Calculations on Cs4Li2InGaCl12 [I4/mmm] with PW91 (remark: doubtful: it includes the strain energy of another functional's geometry) yield a formation energy referenced to the P4/mmm phases of Cs2LiInCl6 and Cs2LiGaCl6 of -1.536 meV per atom.